Computed values

DFT-HSE06 run on C-site vacancy in the interface region of SiO2 on a 4H-SiC(11-20) substrate, 4H-SiC region, 5.3 Å from interface no. 1, 4 Si in the site's first coordination shell (remark: one site in one model; a metastable level; this method missed its lab check; includes rebonding) finished: optical transition level for charge -1 → -2 above EV of 4H-SiC = 3.61 eV, reorganization energy in the final charge state, q = -1 → -2 = 0.84 eV, optical transition level for charge -2 → -1 above EV of 4H-SiC = 2.18 eV, reorganization energy in the final charge state, q = -2 → -1 = 0.60 eV, total mass-weighted displacement, -1/-2 = 4.6 amu^½ Å